DFT results

rVV10 gives TlIn3H4S4 (No. 1) a mean Tl–neighbor distance (4 nearest neighbors) of 2.719 Å. PBEsol predicts that Mg2Cd3S3Se2 (No. 160) (biaxially strained by -3% in the (0001) plane) has a cell volume per atom of 24.3 Å³/atom. r2SCAN+rVV10 predicts that Ga2SnPbSe2 (R3m) (remark: doubtful: the cells may differ in a second way, such as a distortion that only some of them made, so their differences needn't come from the stated change) has a Voigt–Reuss–Hill shear modulus of 17.49 GPa and an E_VRH of 45.16 GPa. PBEsol gives Zn4TaPN6 (No. 8) a formation energy from the elements of -0.52 eV/atom. PET-MAD-S 1.6+D3(BJ) (machine-learned potential) gives K2S2O5 (No. 11) (biaxially strained by -0.75% in the (001) plane) an E_strained − E_unstrained of 0.404 meV/atom and an average of the two in-plane principal stresses (tension taken as positive) of -0.513 GPa. PET-OMat-S+D3(BJ) (machine-learned potential) predicts that AsSeCl (P3m1) has a compression modulus of 25 GPa. AM05 predicts that CdZn3Se2Te2 (Pm) has a calculated smallest valence-to-conduction band gap at the same k-point of 0.686 eV. PBEsol predicts that Fe2NiTe3 (R-3c) has a cell volume per atom of 16.9 Å³/atom. r²SCAN gives B1 gallium nitride ((110) in-plane biaxial strain of +4.5%, no out-of-plane cell relaxation) an E_strained − E_unstrained of 65.51 meV/atom and an average of the two in-plane principal stresses (tension taken as positive) of 22.45 GPa. SevenNet-l3i5 (machine-learned potential) predicts that Sc2Si (No. 63) has a cell volume per atom of 20.8 Å³/atom. HSE06 predicts that Sr4GeSe5 (No. 79) (constrained to the Ca4GeSe5 lattice) has a frequency of the lowest Γ-point optical mode (negative values denote imaginary frequencies) of 67.33 cm^-1. CHGNet 0.3.0 (machine-learned potential) predicts that Cr3Ge (Pm-3n) has a frequency of the lowest Γ-point optical mode (negative values denote imaginary frequencies) of 99.55 cm^-1.